formula, symmetry, case, theory, mean distance to the nearest neighbour [Å], mean distance from the Hf site to its 10 nearest neighbours [Å]
tetragonal ZrHf2Al4, "I4/mmm, No. 139", on the lattice of ZrTa2Al4, r2SCAN, 2.665, 2.769